crystal; symmetry; method; ħω_p [eV]; v_F,rms [×10⁵ m/s]; figure of merit ρ_0λ [×10⁻¹⁶ Ω m²]; min. plasma freq. [eV]; maximum plasma frequency [eV]; best-axis ρλ [×10⁻¹⁶ Ω m²]
SrLa₅Zn₄; P4/mmm, No. 123; r²SCAN; 2.64; 3.31; 28.4; 0.70; 3.20; 19.6